First-principles data

r²SCAN's bands fitted to HSE06's (with spin-orbit coupling) run on Na3CuTe2 (space group Pnma) finished: bandgap of the input band structure (HSE06 with SOC) = 1.60 eV